Simulation summary

Compound; Symmetry; Method; Result
Fe5Pt; P4/mmm; r2SCAN meta-GGA; "zz component of the Pt electric-field-gradient tensor in its principal axis system -3.05 ×10²¹ V/m²; Pt quadrupolar asymmetry parameter η_Q 0.00"
Mg2RuIrP2; Ibam; r2SCAN meta-GGA; zz component of the Ru electric-field-gradient tensor in its principal axis system 2.31 ×10²¹ V/m²